LaAu3InAl [P2/m, No. 10] | PET-OMat-S (machine-learned potential) | Hill-averaged shear modulus GH 30.39 GPa | isotropic Young's modulus in the Voigt–Reuss–Hill (VRH) scheme 81.85 GPa | Hill-averaged Poisson ratio 0.347 | longitudinal sound velocity vl (polycrystalline) 3.400 km s⁻¹ | transverse acoustic velocity vT in polycrystalline form 1.647 km s⁻¹ | θD from elastic constants 198.1 K
BN [P6_3/mmc, No. 194] | optB88-vdW | average electron effective mass 0.50 m_e